Simulation summary

Q: What does HSE06 on r2SCAN+rVV10 geometries give for a polar o-phase (Pca21) HfO2 (011) film with 4 layers of metal ions and vacuum on both sides (uncapped clean surfaces, c-axis polar) (remark: not checked against measurements; includes the effect of the field from its faces' net charge; it may have no barrier to the lower form; only metastable)?
A: The surface excess energy per unit area relative to the parent crystal, averaged over both sides is 1.712 J m⁻² and the total energy relative to the bulk m-phase (P21/c) is 1064.7 meV per cation.

Q: What does r2SCAN on r2SCAN+rVV10 geometries give for a free-standing (111) film of 5 cation layers cut from cubic (Fm-3m) ZrO2 (with 4 H2O taken up on each face per 45 Å² cell) (remark: not checked against measurements; the film left that phase as it relaxed, and what it became depends on the search)?
A: The slab energy in excess of the bulk crystal and free H2O at 0 K, divided by the total area of both surfaces is -0.643 J m⁻² and the E_rel w.r.t. monoclinic P21/c bulk and H2O(g) at 0 K is -11.6 meV per cation.

Q: What does HSE06 on r2SCAN+rVV10 geometries give for a polar o-phase (Pca21) Hf0.5Zr0.5O2 (001) film with 6 layers of metal ions and vacuum on both sides (polar axis c, Hf and Zr in alternate planes, at +3% biaxial strain, with 1 × (OH⁻ added on the positive face and H⁺ added on the negative face) per 28 Å² cell) (remark: not checked against measurements; includes the effect of the field from its faces' net charge)?
A: The excess energy per surface area (mean of both faces, relative to the equally strained crystal and free H2O at 0 K) is 1.173 J/m² and the energy relative to the bulk monoclinic (P21/c) phase without strain and free H2O at 0 K is 488.3 meV per cation.